We ran r2SCAN+rVV10 on B2 MgY in Pm-3m, No. 221 and found that its theoretical band-gap energy is 0.00 eV.

When zircon-type YAsO4 in I41/amd (temperature: 300) is calculated with r2SCAN, the largest principal value of the r2SCAN BTE lattice thermal conductivity tensor at room temperature is 18.02 W/(m K), the average lattice thermal conductivity κ$_L$ at room temperature without isotope scattering (Boltzmann transport equation, r2SCAN) is 13.45 W/(m K), the τ$_{4ph}$⁻¹/τ$_{tot}$⁻¹ for heat-carrying modes (r2SCAN-BTE, T = 300 K) is 5.4 %, the Λ$_{50}$ at room temperature (phonon BTE, r2SCAN) is 36.5 nm, the BTE-calculated LTC along the a axis at room temperature using r2SCAN is 11.14 W/(m K) and the component of the lattice thermal conductivity tensor along b at room temperature (DFT-r2SCAN, BTE) is 11.14 W/(m K).

When Ca$_3$HfLaO$_9$Ta in P2$_1$/c, No. 14 is calculated with r2SCAN, the bulk modulus is 145 GPa.

When BaSnTe$_4$Tl$_2$ in Ama2, No. 40 is calculated with r2SCAN+rVV10, the formation energy from the elements is -0.77 eV/atom.